Calculated properties

formula; case; method; remark; result
OH-terminated α-cristobalite SiO2(101) with 4.9 single Si-OH groups per nm²; band of the symmetric N-C stretch of CH3 bonded to N (3 modes per cell) at the reacting site after the step Zn-O-H* + Hf(NMe2)4 → Zn-O-Hf(NMe2)3* + HNMe2 (earlier: ZnMe2 binds at O-H and loses Me as CH4, then H2O replaces the grafted group's Me with OH, releasing CH4), 1.6 nm² cell; PBEsol; "not checked against measurements; the product may have lower forms; rough, from few k-points"; total in-plane IR intensity per cell (both components added) 280 km/mol
Si(100)-2×1 saturated with one OH and one H per dimer (OH groups aligned on one side of the row); band of the antisymmetric Mo-O stretch of O bonded to Mo (one mode per cell) at the reacting site before the step O-H* + O-MoO2Cl* → (O)2MoO2* + HCl (earlier: MoO2Cl2 binds at O-H and loses Cl as HCl), 1.2 nm² cell; PBEsol; "not checked against measurements; another conformer than in r2SCAN+rVV10; rough, from few k-points"; total in-plane IR intensity per cell (both components added) 260 km/mol
amorphous InGaZnO4 surface model (OH coverage = 6.9 nm⁻²); "band of the C-C stretch of CH3 bonded to C (mixed with the rock of CH3 bonded to C; the higher in wavenumber of 2 such; one mode per cell) at the reacting site before the step O-AlMe(OiPr)* + H2O → O-Al(OH)(OiPr)* + CH4 (earlier: AlMe2(OiPr) monomer binds at O-H and loses Me as CH4), 1.2 nm² cell"; PBEsol; "not checked against measurements; one small patch, and a learned potential made the glass; rough, from few k-points"; total in-plane IR intensity per cell (both components added) 8.5 km/mol
β-Si3N4(0001) surface terminated with 6.0 NH2 and 6.0 NH per nm²; "band of the bend of NH bonded to two B and Si (the higher in wavenumber of 2 such; one mode per cell) at the reacting site after the step N-H* + B2H6 → N-B2H5* + H2, 1.5 nm² cell"; PBEsol; "not checked against measurements; the product may have lower forms"; infrared intensity I⊥ (per cell, field perpendicular to the surface plane) 39 km/mol
Ru(0001) (clean); "band of the antisymmetric deformation of CH3 bonded to N (the lower in wavenumber of 2 such; 2 modes per cell) at the reacting site before the step NMe2* → NMe* + CH3* (earlier: NMe2 is adsorbed alone), 1.0 nm² cell"; rev-vdW-DF2; not checked against measurements; infrared intensity I⊥ (per cell, field perpendicular to the surface plane) 0.0 km/mol